Computed values

glassy InGaZnO₄, O atom (neighbours Ga at 1.93 Å (which has 5 O), Zn at 2.15 Å (4 O), In at 2.23 Å (6 O), In at 2.23 Å (4 O); 2.47 Å from the defect) at an O vacancy (charge +2; the missing O was bonded to 1 In, 1 Ga and 1 Zn; nearest metals Ga at 2.1 Å, Zn at 2.1 Å, In at 2.5 Å, Ga at 3.0 Å and Zn at 3.4 Å) / HSE06 on r2SCAN geometries (remark: such values missed their lab check; a learned potential made the glass) / quadrupole coupling C_Q of ¹⁷O 3.04 MHz / field-gradient asymmetry η 0.38
amorphous mixed oxide of indium, gallium and zinc in the atomic proportions 5:1:3, O atom (bonded to 2 In and 1 Ga; 2.73 Å from the defect) at an O vacancy holding two H (charge 0; as two H on metals; the missing O was bonded to 2 In and 1 Zn; nearest metals In at 2.1 Å, In at 2.1 Å, Zn at 2.2 Å, In at 3.2 Å and Zn at 3.2 Å) / r²SCAN (remark: such values missed their lab check; a learned potential made the glass) / quadrupole coupling C_Q of ¹⁷O 3.73 MHz / field-gradient asymmetry η 0.53
amorphous oxide of In and Zn in the atomic ratio 5:1, O atom (bonded to 4 In; 3.09 Å from the defect) at interstitial H (charge +1; as a hydroxyl; nearest metals In at 2.6 Å, In at 2.7 Å, In at 2.9 Å, In at 3.0 Å and In at 3.2 Å) / LAK on r2SCAN geometries (remark: such values missed their lab check; a learned potential made the glass) / quadrupole coupling C_Q of ¹⁷O 2.16 MHz
amorphous mixed oxide of indium, gallium and zinc in the atomic proportions 3:1:2, O atom (bonded to 2 In and 1 Ga; 2.60 Å from the defect) at interstitial H (charge -1; as H on metal; nearest metals Zn at 1.7 Å, Ga at 1.8 Å, In at 2.6 Å, Ga at 3.2 Å and Zn at 3.2 Å) / r²SCAN (remark: such values missed their lab check; a learned potential made the glass; usually not the lowest form at this charge) / quadrupole coupling C_Q of ¹⁷O 5.70 MHz / field-gradient asymmetry η 0.34